Calculated properties

The (11-20) surface of PdTeSe (P3m1) (5.8 Å film) was studied in DFT (PBEsol), where its surface energy σ equals 0.73 J/m2. Within DFT (r2SCAN), the (10-10) surface of sederholmite (NiSe) (6.3 Å film) is found to have a surface energy σ of 0.46 J/m2. Within DFT (PBEsol), the (010) surface of Nb2O5 (Pmmn) (19.3 Å film) is found to have a surface energy σ of 0.75 J/m2. The (100) surface of RbLiS (P4/nmm) (13.1 Å film) was studied in PET-MAD-S 1.6 (machine-learned potential), where its surface energy σ equals 0.42 J/m2. Within DFT (PBEsol), the (11-20) surface of FeRh2Ni (P-6m2) (3.9 Å film) (remark: doubtful) is found to have a surface energy σ of 2.90 J/m2. Within DFT (PBEsol), the (10-11) surface of NiFe (R-3m) (4.3 Å film) is found to have a surface energy σ of 2.56 J/m2. Within DFT (PBE), the (100) surface of CoCdAs (P4/nmm) (10.0 Å film) (remark: doubtful: it includes the strain energy of another functional's geometry) is found to have a surface energy σ of 0.63 J/m2. The (11-20) surface of Al3NPAs (P3m1) (5.5 Å film) was studied in PET-OMat-S (machine-learned potential), where its surface energy σ equals 0.54 J/m2. The (110) surface of InSb-I (13.8 Å film) was studied in PET-MAD-S 1.6 (machine-learned potential), where its surface energy σ equals 0.47 J/m2. Within MACE-MPA-0 (machine-learned potential), the (11-20) surface of ordered Cd0.5Zn0.5Se (P3m1) (8.4 Å film) is found to have a surface energy σ of 0.22 J/m2. The (110) surface of B2 AlCo (Pm-3m) (6.0 Å film) was studied in DFT (r2SCAN) (remark: doubtful: it includes the strain energy of another functional's geometry), where its surface energy σ equals 2.48 J/m2. Within DFT (PBEsol), the (11-20) surface of SnCdSb2 (P3m1) (4.6 Å film) is found to have a surface energy σ of 0.33 J/m2.